Q: What does PBEsol ΔSCF on r2SCAN+rVV10 geometries give for a surface O atom (bonded to 2 Hf, and to Zn of the adsorbate; level with the adsorbate-free surface's top heavy atom) beside intact adsorbed ZnEt2 on clean monoclinic HfO2(-111) surface (coverage 0.76 per nm²) (remark: its lab check passed, but had no case like this)?
A: The core-level O 1s binding energy (from the vacuum level of the adsorbate-free surface, calibrated to one measured line) is 534.80 eV and the core-level O 1s binding-energy shift (relative to the substrate's own line) is -0.85 eV.

Task: estimate the transition-state theory on optB88-vdW//r2SCAN+rVV10 result for the reaction tBuCOOH → C5H9O2* + H* (by C-H scission; tBuCOOH = pivalic acid) on bare (111) face of copper (0.88 nm² cell, gas at 10 Pa) (remark: r2SCAN+rVV10 missed its lab check on sticking probabilities; with estimated vibrations).
Answer: log10 of the rate constant of the reaction from the adsorbed state in s⁻¹ (250 °C) -2.4

Q: What does DD-RSH-CAM give for the Pt_Si defect in alpha-quartz silicon(IV) oxide (P3_221, #154)?
A: The distance from the Pt atom to its nearest neighbour, O (charge -1) is 1.92 Å, the displacement of the Pt atom from the lattice site (charge -1) is 0.15 Å, the distance from the Pt atom to its nearest neighbour, O (charge -2) is 2.00 Å, the displacement of the Pt atom from the lattice site (charge -2) is 0.07 Å, the distance from the Pt atom to its nearest neighbour, O (charge -4) is 2.03 Å and the displacement of the Pt atom from the lattice site (charge -4) is 1.32 Å.

Q: What does rev-vdW-DF2 give for cluster of 6 Bi atoms on Si(111) terminated by a single H on each top Si atom (lowest form found, unreacted with the surface) (remark: the same calculation in r2SCAN+rVV10 missed its lab check)?
A: The binding energy per atom against free atoms (positive if bound) is 2.32 eV, the energy to split into adsorbed clusters of 4 and 2 atoms is 1.31 eV and the energy to split into adsorbed clusters of 3 and 3 atoms is 2.62 eV.

Q: What does r2SCAN+rVV10 give for an N atom (in C10H30N5Ta; bonded to 2 C and Ta, and to Ga of the surface; one of 2 alike) of reacted Ta(NMe2)5 (split into C8H24N4Ta (on Ga and O) and C2H6N (on Ga)) on bare non-crystalline InGaZnO4 (coverage 0.86 per nm²) (remark: one small patch, and a learned potential made the glass; other products may be lower)?
A: The shortest bond length N-C is 1.48 Å, the longest bond length N-C is 1.49 Å, the bond length N-Ta is 2.43 Å, the bond length N-Ga (to the surface) is 1.93 Å and the height above the adsorbate-free surface's top heavy atom is -0.1 Å.

Task: estimate the r2SCAN+rVV10//rev-vdW-DF2 result for the reaction C2H2* → 2 CH* on Ru(0001) precovered with 3.9 O per nm² (1.02 nm² cell) (remark: the same calculation in rev-vdW-DF2 missed its lab check on clean surfaces' barriers).
Answer: activation barrier from the adsorbed reactant 0.94 eV, reverse activation barrier from the separately adsorbed products 0.90 eV and energy of the transition state less that on the clean surface, both relative to the gas 0.74 eV

Task: estimate the rev-vdW-DF2 result for the reaction MoCp(CO)2(NO)* + H* → Mo(CO)2(NO)* + CpH* on Mo(110) (remark: this method missed its lab check; only an estimate, as no saddle converged).
Answer: activation barrier from the separately adsorbed reactants 3.36 eV

Q: What does ωB97M-V//r2SCAN+rVV10 give for HNMe2 adsorbed on fluorinated α-Al2O3(0001), with 15.3 bridging F per nm² (coverage 0.73 per nm², intact) (remark: not checked against measurements)?
A: The adsorption energy (negative if bound) is -0.28 eV.

Task: estimate the r2SCAN+rVV10 result for the non-polar Pbcn phase of Hf0.5Zr0.5O2 with 3.12% of the cations replaced by Sc and 3.12% by Ta (stress-free, one quasi-random Hf15Zr15ScTaO64 cell).
Answer: volume per cation site 36.55 Å³

Q: What does transition-state theory on r2SCAN-D4//PBE0-D3(BJ) give for the gas-phase reaction Y(iPr)3 → YH(iPr)2 + propene (remark: not checked against measurements; the saddle lies below the separated products)?
A: The log10 of the high-pressure rate constant in s⁻¹ (200 °C) is 6.6, the log10 of the high-pressure rate constant in s⁻¹ (300 °C) is 7.7 and the log10 of the high-pressure rate constant in s⁻¹ (400 °C) is 8.5.

Q: What does a collision-limit estimate on r2SCAN-D4//PBE0-D3(BJ) give for the gas-phase reaction Al(CH2tBu)Cl2 → AlCl2 + CH2tBu (remark: not checked against measurements)?
A: The log10 of an upper bound on the high-pressure rate constant in s⁻¹ (200 °C) is -14.1, the log10 of an upper bound on the high-pressure rate constant in s⁻¹ (300 °C) is -8.1 and the log10 of an upper bound on the high-pressure rate constant in s⁻¹ (400 °C) is -3.9.

Q: What does HSE06 give for hexagonal AlPd2Y (P6_3/mmc, #194) (r2SCAN structure)?
A: The product ρλ of resistivity and mean free path (constant mean free path, along a) is 10.1 ×10⁻¹⁶ Ω m², the product ρλ of resistivity and mean free path (constant mean free path, along c) is 15.4 ×10⁻¹⁶ Ω m² and the product ρλ of resistivity and mean free path (constant mean free path, from the conductivity's mean over directions) is 11.4 ×10⁻¹⁶ Ω m².

Q: What does transition-state theory on HSE06-D3(BJ)//r2SCAN+rVV10 give for MoCl5 adsorbed on a full inhibitor layer of benzoic acid (bound by PhCOOH + NH2* → C7H5O2* + NH3; 4.3 per nm²), less one molecule per cell, on a-Si3N4 with an areal density of 4.3 per nm² for NH2 and 4.3 per nm² for NH (1.16 nm² cell, gas at 10 Pa) (remark: not checked against measurements; its electronic state is in doubt; one patch of a glass that a learned potential made; the slab has a lower form; with estimated vibrations)?
A: The log10 of the equilibrium fractional coverage by the intact molecule, ignoring reactions (400 °C) is -8.6.

Task: estimate the rev-vdW-DF2 result for CCHC(O)CHCC adsorbed on Rh(211).
Answer: shortest bond from adsorbate C to surface Rh 1.99 Å, longest C-C bond length within the adsorbate 1.50 Å, longest C-H bond length within the adsorbate 1.10 Å and C-O bond length within the adsorbate 1.23 Å

Task: estimate the r2SCAN + Boltzmann transport with electron-phonon scattering result for HfAuGa (P-6m2) (remark: this method missed its lab check on Hall coefficients for a constant mean free path).
Answer: ordinary weak-field Hall coefficient at 295 K (negative if electron-like) (field along a) 32.5 ×10⁻¹⁰ m³/C, ordinary weak-field Hall coefficient at 295 K (negative if electron-like) (field along c) 53.3 ×10⁻¹⁰ m³/C, ordinary weak-field Hall coefficient at 295 K (negative if electron-like) (averaged over directions) 39.5 ×10⁻¹⁰ m³/C and phonon-limited Hall mobility at 295 K (from the means over directions) 74 cm²/(V s)